4-atom Al cluster on the bare, p(2×2)-reconstructed Si(100) surface with buckled dimers, no reaction with the surface by DFT (PBEsol) (remark: the same calculation in r2SCAN+rVV10 missed its lab check; the flat form isn't level) -> energy of the heaped or upright form less the flat-lying form 1.17 eV
Ru(0001)-supported Ir3 cluster, no reaction with the surface by RPBE (remark: the same calculation in r2SCAN+rVV10 missed its lab check) -> energy of the heaped or upright form less the flat-lying form 1.39 eV
Ta_6 adsorbed on a 2D h-BN monolayer, no reaction with the surface by r2SCAN+rVV10 (remark: this method missed its lab check) -> energy of the heaped or upright form less the flat-lying form -2.05 eV
6-atom tantalum nucleus on the graphene surface, no reaction with the surface by r2SCAN+rVV10 (remark: this method missed its lab check) -> energy of the heaped or upright form less the flat-lying form -3.07 eV
Co(0001)-supported Al5 cluster, no reaction with the surface by RPBE (remark: the same calculation in r2SCAN+rVV10 missed its lab check; a larger cell may hold a lower, longer shape) -> energy of the heaped or upright form less the flat-lying form 0.69 eV
a 5-atom Al cluster on bare TiN(111), ending in Ti, unreacted with the surface by r2SCAN+rVV10 (remark: this method missed its lab check; a larger cell may hold a lower, longer shape; the slab's magnetism may be an artefact) -> energy of the heaped or upright form less the flat-lying form 1.39 eV
a 4-atom Ag cluster on bare monoclinic HfO2(-111), unreacted with the surface by r2SCAN+rVV10 (remark: this method missed its lab check) -> energy of the heaped or upright form less the flat-lying form 0.25 eV
4-atom tantalum nucleus on the surface of monolayer WS2, no reaction with the surface by r2SCAN+rVV10 (remark: this method missed its lab check; rests on an intact structure that is metastable against reacting with the surface; the program warned about an electronic state) -> energy of the heaped or upright form less the flat-lying form -1.61 eV